Simulation summary

With DFT-PBEsol, we obtain for the He interstitial in alpha-CaF2 (in the lowest form on its migration path) (remark: not checked against measurements) a one third of the trace of the isotropic elastic dipole tensor, Tr(P)/3, in the 0 charge state (positive if the defect expands the lattice) of 1.3 eV.

With DFT-HSE06, we obtain for Pb on Zn's site in zinc-blende ZnS in F-43m (in its lowest form at each charge) (remark: not checked against measurements) an isotropic elastic dipole in charge state +1 with the Fermi level at the VBM (positive for lattice expansion) of 10.3 eV.

Calculations on Mn on the Al site in AlAs (in its lowest form at each charge) with DD-r2SCAN (remark: not checked against measurements) yield an isotropic elastic dipole in charge state -1 with the Fermi level at the VBM (positive for lattice expansion) of 2.7 eV.

With DFT-HSE06, we obtain for a vacancy of Se in zinc-blende ZnSe in F-43m (in its lowest form at each charge) (remark: not checked against measurements) an isotropic elastic dipole in charge state +2 with the Fermi level at the VBM (positive for lattice expansion) of 9.6 eV.

Calculations on Rh on the Ga site in GaP (in its lowest form at each charge) with DD-r2SCAN (remark: the spin is unsure; not checked against measurements) yield an isotropic elastic dipole in charge state -1 with the Fermi level at the VBM (positive for lattice expansion) of -1.2 eV.

With DD-r2SCAN, we obtain for the complex formed by Cu on the Ga site and the Li interstitial in GaAs (in its lowest form at each charge) an isotropic elastic dipole in charge state -1 with the Fermi level at the VBM (positive for lattice expansion) of 0.6 eV.

Calculations on an Y substitutional in Ta in Im-3m with RPBE (remark: the same calculation in PBEsol missed its lab check) yield an isotropic elastic dipole (positive for lattice expansion) of 10.4 eV.

With DFT-HSE06, we obtain for Ti on the B site in c-BN (in its lowest form at each charge) (remark: not checked against measurements) an isotropic elastic dipole in charge state -1 with the Fermi level at the VBM (positive for lattice expansion) of 33.5 eV.

With DFT-r2SCAN, we obtain for vanadium (V, which isn't a vacancy) on Mg's site in MgO in Fm-3m (in its lowest form at each charge) (remark: the supercell may bias an open shell's anisotropy; not checked against measurements) an isotropic elastic dipole in charge state +1 with the Fermi level at the VBM (positive for lattice expansion) of 0.5 eV.

Calculations on Fe on In's site in zinc-blende InP in F-43m (in its lowest form at each charge) with DD-r2SCAN yield an isotropic elastic dipole in charge state -1 with the Fermi level at the VBM (positive for lattice expansion) of -5.2 eV.

With DFT-HSE06, we obtain for Te on the O site in ZnO (in its lowest form at each charge) (remark: not checked against measurements) a one third of the trace of the isotropic elastic dipole tensor, Tr(P)/3, in the 0 charge state (positive if the defect expands the lattice) of 19.6 eV.

With DFT-PBEsol, we obtain for Y on Co's site in Co in Fm-3m (remark: the same calculation in RPBE missed its lab check) an isotropic elastic dipole (positive for lattice expansion) of 18.8 eV.

With DD-r2SCAN, we obtain for Ge on the B site in cubic BAs (in its lowest form at each charge) (remark: not checked against measurements) an isotropic elastic dipole in charge state +1 with the Fermi level at the VBM (positive for lattice expansion) of 14.6 eV.